Computed values

Crystal & Space group & System & Functional & Remark & Calculated max. energy gap near E_F [eV] & Calculated energy gap between occupied and unoccupied states [eV] & expt. \\
\hline
fergusonite LuNbO4 & - & Er_Lu defect, substitution level 1/4 & DFT-HSE06 & doubtful & 5.124 & 5.124 & - \\
monoclinic Cd5S3Te2 & #8 & V_S^{0} defect (site 2 of 3), cell size N_atoms = 30 & HISS & - & 2.028 & 2.028 & CdS0.6Te0.4 (alloy): optical gap 1.54 eV (film, direct allowed transition, Tauc plot) \\